Computed values

According to LAK on r²SCAN geometries, a Zn atom (neighbours O at 1.85, 1.86 and 2.00 Å; nearest metal Ga at 2.72 Å; 4.1 Å from the defect) at an O vacancy (charge +1; the missing O was bonded to 1 In, 1 Ga and 1 Zn; nearest metals In at 1.8 Å, Zn at 2.1 Å, Ga at 2.8 Å, In at 3.0 Å and Ga at 3.3 Å) in amorphous InGaZnO4 of low density (5.24 g/cm³) (remark: not checked against measurements; a learned potential made the glass; the isotropic part lacks core polarization; this form is never the stable one in HSE06) has an isotropic HFCC of ⁶⁷Zn of 22.5 MHz, a smallest-magnitude principal value of the ⁶⁷Zn hyperfine tensor of 21.9 MHz, an intermediate-magnitude principal value of the ⁶⁷Zn hyperfine tensor of 22.1 MHz and a ⁶⁷Zn hyperfine coupling A$_{zz}$ (largest-magnitude principal value) of 23.5 MHz.